| Crystal | Case | Functional | Remark | net Ru loading per cycle at T = 200 °C [atoms/nm²] |
|---|---|---|---|---|
| AB-type thermal ALD of Ru on Ru(10-15) (A = Ru(Et)(Cp)(CO)2, B = H2) | doses: 10 Pa for 2 s then 100 Pa for 10 s, with 5 s purges | a mean-field microkinetic model on RPBE//rev-vdW-DF2 (worse than guessing on published processes) | this model missed its lab check; every site acts as a step edge in the model; the precursor already loosens a ligand as it lands; the model has no sink for the precursor's carbon, so any that stays limits growth; no growth of Ru, with solid C favoured; that may be false, as this functional puts deposition too far uphill; not yet steady | 0.0056 |